Calculated properties

ZrAu2Ga (space group Fm-3m)
functional: HSE06
density of states within about 0.4 eV of the Fermi level: 0.271 states/eV per atom